According to RPBE ΔSCF on r²SCAN+rVV10 geometries, a surface Mo atom (bonded to 10 Mo, and to N of the adsorbate; 0.1 Å above the adsorbate-free surface's top heavy atom) beside intact adsorbed SiMe3(NEt2) on Mo(110) (clean surface) (coverage 0.89 per nm²) (remark: its lab check passed, but had no case like this) has a BE(Mo 3d5/2) relative to the Fermi edge with single-line experimental calibration of 227.77 eV and a Mo 3d5/2 core-level shift with respect to the substrate line of -0.13 eV.